First-principles data

Y$_2$Co$_4$Si$_3$P (P4mm, #99), +2% uniaxial strain along [110] / r²SCAN / lattice constant a: 3.905 Å / cell length c: 9.443 Å / calculated density: 6.099 g cm⁻³ / average nearest-neighbor distance: 2.395 Å / smallest first-neighbour distance of phosphorus: 2.226 Å / distance from P to its farthest first-shell neighbor: 2.457 Å
CuGa$_2$PS$_2$ (I$\bar{4}$m2, #119) / GGA-PBEsol / C$_{13}$: 67.92 GPa / C$_{33}$: 120.9 GPa / C$_{44}$: 53.79 GPa / Poisson's ratio (Voigt–Reuss–Hill average): 0.293 / longitudinal wave speed c$_L$ in a polycrystal: 5.687 km/s / shear sound speed (polycrystalline): 3.075 km/s
Mg$_5$Sc$_3$ (Cmmm, #65) / TM / electronic density of states near the Fermi level (within about 0.2 eV): 0.834 states/eV per atom
GaAl5SbAs5 (Pmm2) / rMS-RPBEl (remark: doubtful) / hole effective mass (harmonic mean over directions): 0.264 m₀
Mn$_5$ZnGa$_4$ (P4/mmm, #123) / GGA-PBEsol / formation energy per atom: -0.11 eV atom⁻¹
Ag$_2$HgSiSeTe$_3$ (P1, #1) / HSE / calculated min. direct gap: 0.808 eV
Rb$_5$RhTeO$_2$ (P4/mmm, #123) / GGA-PBEsol (remark: doubtful) / effective mass of electrons: 4.11 m₀
HfMoSn2Se8 (C2/m), -2.25% biaxial strain in the (010) plane, other dimensions held / r²SCAN+rVV10 / average nearest-neighbor distance: 2.616 Å / smallest first-neighbour distance of molybdenum: 2.585 Å / distance from Mo to its farthest first-shell neighbor: 2.592 Å
CuAg$_7$ (Fm$\bar{3}$m, #225), +2% biaxial strain in the (100) plane / r²SCAN / electronic density of states near the Fermi level (within about 0.2 eV): 0.263 states/eV per atom / strain energy E$_s$: 7.070 meV atom⁻¹ / average in-plane normal stress (+ tensile, − compressive): 3.324 GPa
Ir$_2$VAl (Fm$\bar{3}$m, #225) / DFT-LDA / electronic density of states near the Fermi level (within about 0.2 eV): 1.338 states/eV per atom / average Fermi velocity: 1.852 10⁵ m/s / spin polarization P close to the Fermi level: 45.31 % / largest local spin magnetic moment μ$_{spin}$: 1.087 μB
Pt$_2$AgIn$_4$ (R$\bar{3}$m, #166) / HISS / atomic volume: 22.0 Å^3/atom
Ni5GaP (P4/mmm), +2% biaxial strain in the (100) plane / r²SCAN / electronic density of states near the Fermi level (within about 0.2 eV): 0.184 states/eV per atom / strain energy E$_s$: 8.322 meV atom⁻¹ / average in-plane normal stress (+ tensile, − compressive): 5.578 GPa